Computed values

Formula & System & Method & Remark & Result \\
\hline
AlCl3 adsorbed on Mo(110), with half a layer of O in threefold hollows (2×1) & coverage 0.89 per nm², intact & r²SCAN+rVV10 & at best metastable, as a reacted form is lower in r2SCAN+rVV10 & shortest bond from adsorbate Cl to surface Mo 2.68 Å; shortest bond from adsorbate Al to surface O 1.78 Å; largest change in Al-Cl bond length on adsorption 0.138 Å \\
Cl adatom on C6H6-precovered, Si-terminated Mo3Si(110) (3.0 C6H6 per nm²) & slab cell with a surface area of 2.03 nm² & rev-vdW-DF2 & - & shortest bond from adsorbate Cl to surface Mo 2.47 Å \\
MoCl5(ads) on bare β-phase Mo2N(001) & adsorbed as the whole molecule, 0.69 per square nanometre & rev-vdW-DF2 & the surface is metastable, as it has a lower form & shortest bond from adsorbate Cl to surface Mo 2.42 Å \\
atomic Cl adsorbed on Si-terminated Mo5Si3(110) & - & rev-vdW-DF2 & - & shortest bond from adsorbate Cl to surface Mo 2.48 Å \\
SiCl3–MoSi2(110) adsorption system (tetragonal substrate, molybdenum/silicon surface termination) & - & rev-vdW-DF2 & - & shortest bond from adsorbate Cl to surface Mo 2.65 Å; shortest bond from adsorbate Si to surface Mo 2.51 Å; shortest bond from adsorbate Si to surface Si 2.71 Å; longest Cl-Si bond length within the adsorbate 2.34 Å \\